Crystal; Space group; Case; Method; Remark; Result
TiTaAl6; #123; Pb_Al (next to 8 Al and 4 Ta), 1/24 substitution; vdW-DF-cx; doubtful: it includes the strain energy of another functional's geometry; substitutional energy 2.19 eV
BaPbNb2O6; #123; -; GGA-PBEsol; -; cell volume per atom 13.4 Å³/atom
TaV4Mo; #216; -; GGA-PBE; -; electronic DOS in a window of about ±0.4 eV centered on the Fermi energy 0.695 states/eV per atom
Hf3Zr2S3Se7; #156; V_Zr⁰ (site 1 of 2), supercell size: 45 atoms; r2SCAN+D3(BJ); doubtful: the moment doesn't fit the electron count, so bands are partly filled on this k-mesh; "net spin magnetic moment per cell 2.994 Bohr magnetons; maximum spin magnetic moment on a single atom 0.331 Bohr magnetons"